Simulation summary

* LiInSe₂ (lithium selenoindate) (R3̄m): DFT-r2SCAN splitting of the top two valence bands 0.00 eV
* Sr6CaSn(BO3)6 (R-3): DFT-r2SCAN splitting of the top two valence bands 0.00 eV
* LiO₆TaTe (R3): DFT-r2SCAN splitting of the top two valence bands 0.00 eV
* Ag₂BaBr₈Ce (P1̄): r²SCAN+rVV10 splitting of the top two valence bands 0.14 eV
* CaZr4N6 (Cmcm): DFT-r2SCAN splitting of the top two valence bands 0.00 eV
* LuN₇RaSi₄ (P6₃mc): DFT-r2SCAN splitting of the top two valence bands 0.28 eV
* As₂SrZn₂ (Pnma): DFT-r2SCAN splitting of the top two valence bands 0.00 eV
* Hf3N4 (Pnma): DFT-r2SCAN splitting of the top two valence bands 0.24 eV